First-principles data

AgSnSiGeTe4 (P2/m) by DFT-r2SCAN -> mean distance from Si to its 6 nearest neighbours 2.880 Å
Zr3Ni4SiGe3 (Imm2) by DFT-r2SCAN -> mean distance from Si to its 6 nearest neighbours 2.580 Å